DFT results

1. Pbcn ZrO2 (101) slab in vacuum (5 cation layers), Miller indices referred to a 5.0 × 5.6 × 5.2 Å cell, clean surface: one-shot HSE06 on r2SCAN+rVV10 orbitals and geometries (remark: not checked against measurements; the Pbcn crystal isn't quite a minimum; it may have no barrier to the lower form; only metastable; the k-mesh can miss a band edge) ionisation potential referenced to the higher of the two faces' vacuum levels 6.95 eV, electron affinity (EA) at the higher-vacuum-level face 2.17 eV
2. t-Hf0.5Zr0.5O2 (110) slab in vacuum (P42/nmc, 2 cation layers), (hkl) relative to a 3.6 Å × 3.6 Å × 5.2 Å cell, planes alternately Hf and Zr, in-plane lattice parameters relaxed, areas from the bulk cut, adsorbate-free: r2SCAN+rVV10 (remark: not checked against measurements; the film left that phase as it relaxed, and what it became depends on the search; the k-mesh can miss a band edge) mean IE of the two faces 8.66 eV, Eea averaged over the two sides 3.35 eV, calculated band gap Eg (counting any surface states) 5.31 eV
3. slab model of the antipolar orthorhombic Pbca ZrO2 (001) surface (free-standing, 6 cation layers), orientation referred to a 10.1 Å × 5.3 Å × 5.1 Å cell, uncovered faces, each 53 Å² cell containing 2 Al in place of central-layer Zr plus 1 O vacancy: r2SCAN+rVV10 (remark: not checked against measurements; the doped film is only metastable; the k-mesh can miss a band edge) ionisation potential referenced to the higher of the two faces' vacuum levels 7.10 eV, ionization energy (IE) on the side with the lower vacuum energy 6.76 eV, electron affinity (EA) at the higher-vacuum-level face 3.49 eV, electron affinity Eea of the termination with the lower vacuum energy 3.15 eV, calculated band gap Eg (counting any surface states) 3.61 eV
4. slab model of the orthorhombic Pca21 HfO2 (111) surface (free-standing, 6 cation layers), polar axis c, with 1 × (OH⁻ added on the positive face and H⁺ added on the negative face), doped with 1 La for Hf and 1 interstitial H per 45 Å² cell, dopants in the outermost cation layer at the polarization's negative face: one-shot HSE06 on r2SCAN+rVV10 orbitals and geometries (remark: not checked against measurements; sensitive to the arrangement of H; the k-mesh can miss a band edge) ionization potential of the positively poled surface 7.29 eV, ionisation energy at the polarisation's negative face 5.81 eV, electron affinity (EA) on the face with positive polarisation charge 2.20 eV, electron affinity (negative polarization face) 0.72 eV, calculated band gap Eg (counting any surface states) 5.09 eV
5. unsupported (0001) film of hexagonal (P-3m1) La2O3, 6 cation layers thick, indexed on a 3.9 × 3.9 × 6.1 Å cell, 2×2 cell, bare, 2 Sr for La and 1 O vacancy per 53 Å² cell, dopants in the middle layers: r2SCAN+rVV10 (remark: not checked against measurements; the k-mesh can miss a band edge) ionisation potential referenced to the higher of the two faces' vacuum levels 5.69 eV, ionization energy (IE) on the side with the lower vacuum energy 5.47 eV, electron affinity (EA) at the higher-vacuum-level face 2.02 eV, electron affinity Eea of the termination with the lower vacuum energy 1.80 eV, calculated band gap Eg (counting any surface states) 3.67 eV
6. unsupported (0001) nanosheet of 7 cation layers taken from the wurtzite polymorph of ZnO (P6_3mc), 2×2 cell, with 2 × (OH⁻ added on the positive face and H⁺ added on the negative face), doped with 1 In for Zn and 1 N for O per 36 Å² cell, dopants in the outermost cation layer at the polarization's positive face: one-shot HSE06 on r2SCAN+rVV10 orbitals and geometries (remark: not checked against measurements; sensitive to the arrangement of H; the k-mesh can miss a band edge) ionization potential of the positively poled surface 6.35 eV, ionisation energy at the polarisation's negative face 5.40 eV, electron affinity (EA) on the face with positive polarisation charge 4.10 eV, electron affinity (negative polarization face) 3.16 eV, calculated band gap Eg (counting any surface states) 2.25 eV
7. slab model of the orthorhombic Pca21 ZrO2 (100) surface (free-standing, 6 cation layers), polarization along c, 1×2 supercell of 51 Å², unpassivated, 2 Nd on Zr sites plus 1 V_O, dopants in the central layers: one-shot HSE06 on r2SCAN+rVV10 orbitals and geometries (remark: not checked against measurements; the doped film is only metastable; the k-mesh can miss a band edge; 4f levels left out) ionisation potential referenced to the higher of the two faces' vacuum levels 8.34 eV, ionization energy (IE) on the side with the lower vacuum energy 7.92 eV, electron affinity (EA) at the higher-vacuum-level face 3.55 eV, electron affinity Eea of the termination with the lower vacuum energy 3.13 eV, calculated band gap Eg (counting any surface states) 4.79 eV
8. slab model of the antipolar orthorhombic Pbca ZrO2 (001) surface (free-standing, 6 cation layers), indexed to 10.1 Å × 5.3 Å × 5.1 Å, uncovered surfaces, 1 Si for Zr per 53 Å² of cell area, dopants in the outermost cation layer: one-shot HSE06 on r2SCAN+rVV10 orbitals and geometries (remark: not checked against measurements; the k-mesh can miss a band edge) ionization potential (IP) at the face nearest the dopants 8.02 eV, ionization energy at the surface far from the dopants 7.74 eV, EA (surface nearest the dopants) 2.95 eV, depth of the conduction band minimum below the vacuum level of the far face 2.66 eV, calculated band gap Eg (counting any surface states) 5.08 eV
9. freestanding rutile-type SnO2 (P42/mnm) nanosheet with (100) faces and a thickness of 6 cation layers, 2×1 cell with per-face substitution 1 × (3 O ⟶ 2 N), 30 Å² cell area: one-shot HSE06 on r2SCAN+rVV10 orbitals and geometries (remark: this method missed its lab check; the k-mesh can miss a band edge) mean bulk-based ionization potential (IP) of the top and bottom surfaces 7.81 eV
10. isolated slab with 6 metal-atom layers built from bulk P21/c ZrO2 in the (001) orientation, 2×1 in-plane supercell, bare slab, 1 Sr replacing Zr plus 1 O vacancy in a 54 Å² cell, dopants in the film's middle layers: r2SCAN+rVV10 (remark: not checked against measurements; the doped film is only metastable; the k-mesh can miss a band edge) ionisation potential referenced to the higher of the two faces' vacuum levels 8.12 eV, ionization energy (IE) on the side with the lower vacuum energy 7.53 eV, electron affinity (EA) at the higher-vacuum-level face 4.36 eV, electron affinity Eea of the termination with the lower vacuum energy 3.78 eV, calculated band gap Eg (counting any surface states) 3.75 eV
11. isolated slab with 6 metal-atom layers built from bulk P21/c ZrO2 in the (111) orientation, no surface passivation, Gd incorporated on Zr sites of the second cation layer from the top, 2 per 49 Å² cell along with 1 oxygen vacancy: r2SCAN+rVV10 (remark: not checked against measurements; the k-mesh can miss a band edge; 4f levels left out) ionization potential (IP) at the face nearest the dopants 6.38 eV, ionization energy at the surface far from the dopants 7.11 eV, EA (surface nearest the dopants) 2.59 eV, depth of the conduction band minimum below the vacuum level of the far face 3.32 eV, calculated band gap Eg (counting any surface states) 3.79 eV
12. a free-standing (010) film of 6 cation layers cut from polar orthorhombic (Pca21) HfO2, polar axis c, 2×1 cell, bare, doped with 2 Y for Hf and 1 O vacancy per 53 Å² cell, dopants in the middle layers: r2SCAN+rVV10 (remark: not checked against measurements; includes the doped film's leaving its phase; the k-mesh can miss a band edge) ionization potential, face with the higher vacuum level before doping 7.85 eV, vacuum level minus VBM at the face whose vacuum level was lower before doping 8.20 eV, electron affinity of the surface that had the higher vacuum level before doping 3.91 eV, EA at the face with the lower vacuum level prior to doping 4.26 eV, calculated band gap Eg (counting any surface states) 3.94 eV
13. slab model of the orthorhombic Pca21 HfO2 (101) surface (free-standing, 8 cation layers), P ∥ c, 3 HCl(ads) per face, 36 Å² cell: r2SCAN+rVV10 (remark: not checked against measurements; it may have no barrier to the lower form; sensitive to the arrangement of H; only metastable; the k-mesh can miss a band edge) ionization potential of the positively poled surface 6.89 eV, ionisation energy at the polarisation's negative face 7.49 eV, electron affinity (EA) on the face with positive polarisation charge 4.09 eV, electron affinity (negative polarization face) 4.68 eV, calculated band gap Eg (counting any surface states) 2.81 eV
14. isolated slab with 6 metal-atom layers built from bulk P21/c Hf0.5Zr0.5O2 in the (001) orientation, Hf/Zr alternating planes, 2×1 cell, bare surfaces, 2 La_Hf and 1 V_O per 53 Å² cell, dopants in the surface cation layer of the face whose vacuum level was lower before doping: one-shot HSE06 on r2SCAN+rVV10 orbitals and geometries (remark: not checked against measurements; includes a lasting rearrangement of the host; the k-mesh can miss a band edge) ionization potential, face with the higher vacuum level before doping 8.86 eV, vacuum level minus VBM at the face whose vacuum level was lower before doping 6.73 eV, electron affinity of the surface that had the higher vacuum level before doping 3.39 eV, EA at the face with the lower vacuum level prior to doping 1.26 eV, calculated band gap Eg (counting any surface states) 5.46 eV
15. isolated slab with 6 metal-atom layers built from bulk P21/c ZrO2 in the (-111) orientation, 2×1 lateral cell (89 Å²), no adsorbates, 2 substitutional Y at Zr sites and 1 V_O, dopants in the subsurface cation layer: one-shot HSE06 on r2SCAN+rVV10 orbitals and geometries (remark: not checked against measurements; includes a move of the O vacancy to the surface; the k-mesh can miss a band edge) ionization potential (IP) at the face nearest the dopants 7.28 eV, ionization energy at the surface far from the dopants 7.59 eV, EA (surface nearest the dopants) 2.14 eV, depth of the conduction band minimum below the vacuum level of the far face 2.45 eV, calculated band gap Eg (counting any surface states) 5.14 eV
16. a free-standing (111) film of 6 cation layers cut from polar orthorhombic (Pca21) Hf0.5Zr0.5O2, polar axis c, Hf and Zr in alternate planes, with 1 × (OH⁻ added on the positive face and H⁺ added on the negative face), doped with 2 Y for Hf and 1 O vacancy per 45 Å² cell, dopants in the outermost cation layer at the polarization's positive face: r2SCAN+rVV10 (remark: not checked against measurements; includes a lasting rearrangement of the host; sensitive to the arrangement of H; the k-mesh can miss a band edge) ionization potential of the positively poled surface 6.01 eV, ionisation energy at the polarisation's negative face 6.28 eV, electron affinity (EA) on the face with positive polarisation charge 1.61 eV, electron affinity (negative polarization face) 1.88 eV, calculated band gap Eg (counting any surface states) 4.40 eV